DFT results

With r²SCAN+rVV10, we obtain for ZnTl4Te3 (No. 45) a net moment of 0.0 μB/atom.

With r²SCAN0, we obtain for MgBa2F6 (No. 164) a volume of 14 Å³/atom.

Calculations on NdH2F (No. 225) with DFT-r2SCAN yield a density of 6.56 g/cm³.

With r²SCAN+rVV10, we obtain for Cs2Li3I5 (C2/m) a net moment of 0.0 μB/atom.

With r²SCANh, we obtain for LiLu5Ti2O12 (P21/c) a net moment of 0.0 μB/atom.

Calculations on CrMoO4 (I41md) with r²SCAN+U yield an energy of formation of -2.2 eV/atom.

Calculations on TlCs3TeS (No. 11) with DFT-HSE06 yield a calculated least direct gap of 2.64 eV.

Calculations on LiSbSe2 (No. 166) with DFT-r2SCAN yield an energy of formation of -0.7 eV/atom.

With DFT-r2SCAN, we obtain for NaBF4Ne (No. 7) a density of 2.09 g/cm³ and a cohesive energy of 4.22 eV/atom.

With r²SCAN+rVV10, we obtain for TcNiO3 (No. 155) a density of 6.62 g/cm³, an energy above competing phases of 30 meV/atom and a cohesive energy of 5.51 eV/atom.

Calculations on MnCr3O6 (Ibca) with DFT-r2SCAN yield a largest atomic moment of 3.31 μB, a magnetisation of 0.81 T and a lead of parallel spins over the best other order of -19 meV per magnetic atom.

With r²SCAN+rVV10, we obtain for Ti2SeS3 (Cm) an energy of formation of -1.5 eV/atom.

Calculations on HgTi (No. 123) with DFT-PBE yield a net moment of 0.0 μB/atom.

With r²SCAN+rVV10, we obtain for RaSrSF2 (P4/nmm) an energy of formation of -3.4 eV/atom.

Calculations on UNaO2Cl2 (No. 38) with DFT-r2SCAN yield a net moment of 0.0 μB/atom.

With r²SCAN+D4, we obtain for zinc phosphorus triselenide (No. 148) a volume of 23 Å³/atom.

Calculations on AcCs3I6 (No. 167) with DFT-PBE yield a net moment of 0.0 μB/atom.

With DFT-HSE06, we obtain for Zn4AlP (F-43m) an energy of formation of 0.3 eV/atom.

Calculations on AlLiSi (No. 216) with HSE06, on r²SCAN+rVV10's cells yield a change in the HSE06 band gap for 1% of stretch in the plane of -91 meV.

With DFT-PBE, we obtain for Nb2UB6 (No. 191) a net moment of 0.0 μB/atom.

With r²SCAN+U, we obtain for Fe2NiF8 (No. 12) a volume of 12 Å³/atom.

With G0W0 with the Bethe-Salpeter equation (from r²SCAN), we obtain for CsK2HoP2O8 (No. 164) (remark: estimated for the indirect exciton, with the direct one at 7.56 eV; 4f levels left out) a calculated optical gap by G0W0 and the Bethe-Salpeter equation of 7.40 eV.

Calculations on LiK3SiO4 (No. 5) with DFT-r2SCAN yield a density of 2.51 g/cm³, an energy above competing phases of 33 meV/atom and a cohesive energy of 4.54 eV/atom.

With DFT-r2SCAN, we obtain for magnesium fluoride (No. 227) a net moment of 0.0 μB/atom.